First-principles data

Calculations on a nanosheet of GaSe with PBEsol yield an ionization potential (IP) of 5.85 eV. Calculations on a nanosheet of ordered GaTe$_{0.5}$Se$_{0.5}$ (P3m1) (N = 3 layers) with PBE+D3(BJ) (remark: doubtful) yield an ionization potential (IP) of 5.39 eV. Calculations on the (001) surface of monoclinic ZrO2 (P21/c) (7.8 Å film) with r²SCAN yield an ionization potential (IP) of 7.43 eV. With LDA, we obtain for the (0001) In$_2$S$_3$ surface (R$\bar{3}$c) (film 6.0 angstroms in thickness) an ionization potential (IP) of 6.17 eV. Calculations on the (11$\bar{2}$0) WSiC$_2$ surface (R3m) (film 6.2 angstroms in thickness) with PBEsol yield an ionization potential (IP) of 4.78 eV. With PBE, we obtain for the (110) tetragonal SiS$_2$ surface (film 11.4 angstroms in thickness) an ionization potential (IP) of 6.77 eV. Calculations on the (11$\bar{2}$0) Mg$_2$BaP$_2$ surface (P$\bar{3}$m1) (film 8.8 angstroms in thickness) with PBE0@PBE yield an ionization potential (IP) of 4.86 eV. With PBE, we obtain for a nanosheet of LaOBiSe$_2$ an ionization potential (IP) of 5.33 eV. Calculations on a nanosheet of LuYCl$_6$ (C2) (N = 4 layers) with LDA yield an ionization potential (IP) of 8.32 eV. With LDA, we obtain for the (100) GeTiO$_4$ surface (Cmmm) (film 13.0 angstroms in thickness) an ionization potential (IP) of 7.92 eV. Calculations on the (100) surface plane of stishovite (SiO$_2$) (film 16.9 angstroms in thickness) with LDA yield an ionization potential (IP) of 8.79 eV. When SiO2 (amorphous) is measured, the ionisation energy is 9.4 eV. With LDA, we obtain for a (110) surface slab of GaP (approx. thickness 8 Å, As instead of the outermost P) an ionization potential (IP) of 5.20 eV. Calculations on a nanosheet of ordered BiSbSe$_{0.5}$Te$_{2.5}$ with PBE (remark: doubtful) yield an ionization potential (IP) of 4.98 eV. With revPBE, we obtain for the (111) Cs$_2$GeCl$_6$ surface (Fm$\bar{3}$m) (film 11.8 angstroms in thickness) an ionization potential (IP) of 6.50 eV. With HSE06@PBE, we obtain for the (001) CaI$_2$ surface (Pnnm) (film 6.8 angstroms in thickness) an ionization potential (IP) of 6.50 eV. With PBE, we obtain for the (010) BaSeS surface (Cc) (film 7.4 angstroms in thickness) an ionization potential (IP) of 3.79 eV.